Computed values

cubic KNaGeF₆ (F4̄3m, #216), (110) surface plane, 11.7 Å film
functional: revPBE+D3(BJ)
calculated minimum direct energy gap: 5.264 eV

ZrSiC2 (P3m1), N substituting for C (site 2 of 6), 1 in 24
functional: BLYP
remark: doubtful: it includes the strain energy of another functional's geometry
substitution energy E_sub: -0.4 eV

orthorhombic PbSiGe₆ (Amm2, #38)
functional: r²SCAN
mean atomic volume: 25 Å³/atom

monoclinic HfZr₃Sn₄S₁₆ (P2/m, #10)
functional: PW91
calculated band-gap energy: 0.3 eV

monoclinic NiPS₃ (nickel phosphorus trisulfide) (C2/m, #12), neutral vacancy on the S sublattice (site 1 of 2), 30-atom cell
functional: rVV10
total spin magnetic moment of the cell: 0.001 Bohr magnetons
maximum atom-resolved spin moment: 1.167 Bohr magnetons

anatase-type zirconia (I4₁/amd, #141), (110) surface plane, 7.1 Å film
functional: PBEsol
surface energy γ: 1.7 J m-2
experimental value: ZrO2 (monoclinic, P21/c): mean surface energy 1.9 J/m² (surface enthalpy, derived from calorimetric data)

zircon-type lutetium phosphate (I4₁/amd, #141), Lu-site Y, 1 in 6
functional: PBE
substitution energy E_sub: -0.2 eV

monoclinic Ge₈SSe₅Te₂ (Pm, #6)
functional: optB88-vdW
ΔHf: -0.3 eV per atom